[optB88-vdW on rev-vdW-DF2 geometries] clean iridium (111) surface, ordered monolayer of the carboxylic acid C3H6O2 (R-COOH → RCOO* + ½ H2, R = ethyl), molecules packed at 5.24 per nm², 1 to a cell (remark: not checked against measurements; noisy by about 0.05 eV): φ (uncoated substrate) = 5.77 eV
[optB88-vdW on rev-vdW-DF2 geometries] clean aluminum (111) surface, ordered monolayer of the amine C10H6F17N (R-NH2 → RNH2*, R = 1H,1H,2H,2H-perfluorodecyl), molecules packed at 3.63 per nm², 1 to a cell (remark: not checked against measurements; noisy by about 0.05 eV): φ (uncoated substrate) = 4.23 eV
[optB88-vdW on rev-vdW-DF2 geometries] theta-TaN(0001) terminated by Ta, ordered monolayer of the amine C12H27N (R-NH2 → RNH2*, R = dodecyl), molecules packed at 4.48 per nm², 1 to a cell (remark: not checked against measurements; noisy by about 0.05 eV): φ (uncoated substrate) = 5.26 eV